Simulation summary

According to the study of adsorption in the RPA (on RPBE's orbitals and r2SCAN's structures), the Ca$_{3}$Zr$_{2}$O$_{7}$ (1 0 0) surface [Cmc2$_{1}$] (sites: 1) has an E$_{ads}$(F) from the RPA of 0.50 eV.
At the RPA, on RPBE's structures level, the (1 1 0) face of Nb (niobium metal) [Im$\bar{3}$m] (sites: 1) shows an E$_{ads}$(F) from the RPA of -1.85 eV.
At the RPA, on RPBE's structures level, the (112) surface of HfAl2Ge [I4/mmm] (sites: 1) shows an E$_{ads}$(F) from the RPA of -1.48 eV.